lautite (CuAsS), (010) facet, 3.8 Å film by DFT (r2SCAN) -> average DOS within approximately ±0.2 eV of the Fermi level 0.152 states/eV per atom
ordered Ta₀.₂Nb₀.₈N in Amm2, C(N) center (site 3 of 5), 20% C by DFT (r2SCAN) -> average DOS within approximately ±0.4 eV of the Fermi level 0.328 states/eV per atom
dyscrasite (Ag₃Sb) in Pmm2, Zn(Ag) center (site 3 of 3), 16.7% Zn by DFT (r2SCAN) -> average DOS within approximately ±0.4 eV of the Fermi level 0.314 states/eV per atom
ZnNa₂GeO₄ in C2/m, Cu(Zn) center, 1 in 4 by DFT-PBE -> substitutional energy 1.89 eV